Simulation summary

We ran PBEsol on HSE06 geometries on a silicon–titanium defect pair (Si(Al)–Ti(Al)) in Al1 N1 (charge 0, spin 1, about C1 symmetry, nucleus: N with 3 Al at 1.84 to 1.85 Å and 1 Ti at 2.18 Å, 2.18 Å from the atom with the most spin) and found that its isotropic part of the nitrogen-14 hyperfine tensor is -2.53 MHz, its ¹⁴N dipolar HFCC A_dip (A∥ = A_iso + 2A_dip) is 0.30 MHz, its ¹⁴N nuclear quadrupole coupling constant is -0.12 MHz and its site spin magnetisation (Voronoi-cell integration) is 0.044 electrons.